Calculated properties

BH2N(CH3)2/Mo(321) adsorption system / detailed balance with unit sticking on r2SCAN+rVV10//rev-vdW-DF2 (remark: the same calculation in rev-vdW-DF2 missed its lab check on binding energies) / log10 of the rate constant for desorption in s⁻¹ at 200 °C: -10.3 / log10 of the rate constant for desorption in s⁻¹ at 300 °C: -5.4 / log10 of the rate constant for desorption in s⁻¹ at 400 °C: -2.0